Ca1 Si3 Zn4 [No. 123], neutral Si_i, 32-atom cell, chemical potentials of the pure elements by MACE-MPA-0 (machine-learned potential) -> E_form 2.4 eV
Pd1 Rh1 V6 [No. 200], neutral C_i, 32-atom cell, chemical potentials of the pure elements by PET-OMat-S (machine-learned potential) -> E_form 1.0 eV
Ga4Al4As7Sb [Cm], neutral As vacancy (site 1 of 7), 32-atom cell, from the pure elements by DFT (PBEsol) (remark: doubtful) -> E_form 2.9 eV
Ge1 La6 P2 Te3 [No. 2], neutral V_La (next to 2 Ge, 1 P and 3 Te), 36-atom cell, chemical potentials of the pure elements by r²SCAN+SOC (remark: doubtful: it includes the strain energy of another functional's geometry) -> E_form 4.1 eV
In1 Pt3 [No. 12], neutral H_i, 32-site supercell, μ_In at the In-rich limit by HSE06 hybrid DFT (remark: doubtful: it includes the strain energy of another functional's geometry) -> E_form 0.1 eV
Se2 Te4 W3 [No. 187], neutral V_W (next to 6 Te), 36-atom cell, chemical potentials of the pure elements by r2SCAN meta-GGA (remark: doubtful: it includes the strain energy of another functional's geometry) -> E_form 2.3 eV
C3 Si2 Ti1 [No. 8], neutral C_i, 48-atom cell, chemical potentials of the pure elements by DFT-LDA (remark: doubtful: it includes the strain energy of another functional's geometry) -> E_form 1.4 eV
Ac4 Cl5 Co1 [No. 12], neutral Ac_i, 30-atom cell, chemical potentials of the pure elements by MACE-MPA-0 (machine-learned potential) -> E_form 1.4 eV
ordered Ge2.5Si2.5C [No. 1], neutral Li_i, 48-atom cell, chemical potentials of the pure elements by HSE06 hybrid DFT (remark: doubtful: it includes the strain energy of another functional's geometry) -> E_form -0.7 eV
K1 Sc1 Se2 [No. 166], neutral Se_i, 28-atom cell, chemical potentials of the pure elements by r2SCAN meta-GGA -> E_form 1.9 eV
Ir1 Mg1 O6 Sr1 [No. 149], neutral Mg_i, 27-atom cell, chemical potentials of the pure elements by r2SCAN meta-GGA (remark: doubtful) -> E_form -5.7 eV
Mo1 Nb2 S8 Zr1 [No. 44], neutral H_i, 24-atom cell, chemical potentials of the pure elements by r²SCAN+D3(BJ) (remark: doubtful: it includes the strain energy of another functional's geometry) -> E_form -0.7 eV
Au3 Cu1 Ni2 Sn6 [No. 164], neutral Cu_Au (next to 1 Cu, 1 Ni and 6 Sn), 36-atom cell, chemical potentials of the pure elements by AM05 (remark: doubtful: it includes the strain energy of another functional's geometry) -> E_form 0.6 eV
Ca1 Ir4 Y1 [No. 216], neutral Ir_Y, 24-atom cell, chemical potentials of the pure elements by OFR2 (remark: doubtful: it includes the strain energy of another functional's geometry) -> E_form 4.7 eV
ordered Sn0.125Ge0.875 [No. 44], neutral Ge_Sn, 32-site supercell, μ_Ge at the Ge-rich limit by DFT (PBEsol) -> E_form 0.1 eV
In2Al4P5Sb [P3m1], neutral Al vacancy (site 4 of 4), 36-atom cell, from the pure elements by HSE06 hybrid DFT (remark: doubtful: it includes the strain energy of another functional's geometry) -> E_form 5.1 eV
Ge2 V1 [No. 139], neutral B_i, 27-site supercell, μ_V at the V-rich limit by HSE06 hybrid DFT (remark: doubtful: it includes the strain energy of another functional's geometry) -> E_form 0.9 eV
Ga1 La2 Ni1 O6 [No. 12], neutral V_O (site 2 of 2), 40-atom cell, chemical potentials of the pure elements by DFT (PBEsol) -> E_form 2.6 eV
Pd1 Si2 Y3 Zn3 [No. 157], neutral V_Zn, 27-atom cell, chemical potentials of the pure elements by DFT-LDA (remark: doubtful: it includes the strain energy of another functional's geometry) -> E_form 1.8 eV
Al2 C2 Cr1 Ta3 [No. 156], neutral Ta_Cr, 32-atom cell, chemical potentials of the pure elements by r2SCAN meta-GGA -> E_form -1.0 eV
S4 Te2 Zr3 [No. 156], neutral V_Zr (site 3 of 3), 36-atom cell, chemical potentials of the pure elements by rVV10 (remark: doubtful: the cell, or its vacuum, may be too small for this result) -> E_form 4.5 eV
Rh4CuAl3 [Pmmm], neutral Cu-on-Rh antisite (next to 4 Al and 4 Cu), 32-atom cell, from the pure elements by HSE06 hybrid DFT (remark: doubtful: it includes the strain energy of another functional's geometry) -> E_form 0.9 eV
Ag1 Au2 [No. 62], neutral Au_Ag, 24-site supercell, μ_Au at the Au-rich limit by HSE06 hybrid DFT (remark: doubtful: it includes the strain energy of another functional's geometry) -> E_form 0.0 eV
Zr6CoAs2 [P31m], neutral Zr vacancy (13-fold site), 27-atom cell, from the pure elements by r²SCAN+rVV10 -> E_form 3.2 eV